DFT results

[r2SCAN+U shifted to the HSE06 gap] La2NiGeO6 (C2/m, no. 12): direct-transition absorption onset at α = 1 × 10⁴ cm⁻¹ = 5.04 eV, computed offset of the absorption onset above the band gap = 0.24 eV, direct-transition absorption onset at α = 10 × 10⁴ cm⁻¹ = 5.64 eV, direct contribution to the absorption coefficient at 589 nm = 0.00 per μm, η_max of an ideal 0.5 μm thick solar cell (direct transitions only) = 0.0 %